Simulation summary

| Formula | Symmetry | System | experiment | Method | Remark | Result |
|---|---|---|---|---|---|---|
| InP | - | -3% biaxial strain in the (001) plane | unstrained InP (cubic -43m, F-43m): density = 4787 kg/m³, or 4.787 g/cm³ | DFT (PBEsol) | - | crystallographic density Dx 4.928 g/cm³; mean nearest-neighbor separation 2.520 Å; d_min(P–first shell) 2.520 Å; distance from P to its farthest first-shell neighbor 2.520 Å; out-of-plane strain normal to (001) 3.283 % |
| Zr2AlC MAX phase | P63/mmc | - | density = 5.3 g/cm³ (theoretical density from lattice parameters), a = 3.32, c = 14.56 Å | r2SCAN meta-GGA | - | crystallographic density Dx 5.287 g/cm³; mean nearest-neighbor separation 2.486 Å; lattice parameter a 3.319 Å; c 14.58 Å; avg. NN distance at the Zr site (3 neighbors) 2.297 Å |
| Al8BSi5 | No. 166 | - | - | DFT (PBEsol) | - | crystallographic density Dx 2.222 g/cm³; mean nearest-neighbor separation 2.429 Å; lattice parameter a 3.905 Å; c 62.33 Å; mean distance between the Si site and its first-shell neighbors 2.483 Å |
| Au2BiAsO8 | C2 | - | - | DFT (PBE) | - | crystallographic density Dx 6.415 g/cm³; mean nearest-neighbor separation 1.923 Å; lattice parameter a 8.462 Å; b 7.303 Å; c 6.773 Å; lattice angle β of the conventional cell 94.67 ° |
| ReMn2Sn | Fm-3m | - | - | DFT (PBE) | doubtful | crystallographic density Dx 12.37 g/cm³; mean nearest-neighbor separation 2.625 Å; lattice parameter a 6.062 Å; avg. NN distance at the Re site (8 neighbors) 2.625 Å |
| Ge5Sb8Si | No. 6 | - | - | DFT (PBE) | - | crystallographic density Dx 5.105 g/cm³; mean nearest-neighbor separation 2.682 Å; lattice parameter a 10.96 Å; b 4.092 Å; c 11.27 Å; lattice angle β of the conventional cell 118.5 ° |
| FeMnPdPt | No. 99 | - | - | DFT (PBEsol) | not the ground state | crystallographic density Dx 12.35 g/cm³; mean nearest-neighbor separation 2.657 Å; lattice parameter a 2.756 Å; c 7.300 Å; avg. NN distance at the Pd site (12 neighbors) 2.698 Å |
| As3Ga7N3P | No. 160 | - | - | DFT (PBE) | - | crystallographic density Dx 5.186 g/cm³; mean nearest-neighbor separation 2.156 Å; lattice parameter a 3.684 Å; c 64.22 Å; avg. NN distance at the P site (4 neighbors) 2.323 Å |
| BaF6GaNa | No. 149 | - | - | DFT (PBE) | - | crystallographic density Dx 3.774 g/cm³; mean nearest-neighbor separation 2.056 Å; lattice parameter a 5.662 Å; c 5.453 Å; avg. NN distance at the Na site (6 neighbors) 2.297 Å |
| Mo5W | No. 10 | - | - | DFT (PBEsol) | - | crystallographic density Dx 11.90 g/cm³; mean nearest-neighbor separation 2.711 Å; lattice parameter a 2.713 Å; b 4.445 Å; c 7.677 Å; lattice angle β of the conventional cell 90.06 ° |
| Ba4HfO12Zr3 | No. 123 | - | - | r2SCAN meta-GGA | - | crystallographic density Dx 6.696 g/cm³; mean nearest-neighbor separation 2.270 Å; lattice parameter a 4.198 Å; c 16.79 Å; avg. NN distance at the Hf site (6 neighbors) 2.094 Å |
| Si4VW | No. 141 | - | - | r2SCAN meta-GGA | - | crystallographic density Dx 7.365 g/cm³; mean nearest-neighbor separation 2.572 Å; lattice parameter a 4.487 Å; c 15.55 Å; avg. NN distance at the V site (10 neighbors) 2.584 Å |